Computed values

ordered FeSe₀.₅S₁.₅ (Pm) was studied in PBE, where its energy of mixing from FeS2 and FeSe2 in the Pnnm structure equals 22.49 meV/atom.